PET-MAD-S 1.6 (machine-learned potential) predicts that MgCdHg2S4 in Pmm2, No. 25 has an atomic volume of 25.0 Å³ per atom.